bulk GaP (F-43m) in which Te substitutes for 6.25% of the P (N_Te = 1.5×10²¹ cm⁻³), neutral impurities periodically arranged on sites of -43m symmetry, cell dimensions from r2SCAN for the undoped crystal by r²SCAN (remark: not checked against measurements) -> interatomic distance from Te averaged over its first nearest neighbors (1NN) 2.642 angstrom, magnitude of the Te off-centring from the lattice site 0.00 angstrom, mean radius R<sub>1</sub> of the replaced atom's first coordination shell in the dopant-free host 2.361 angstrom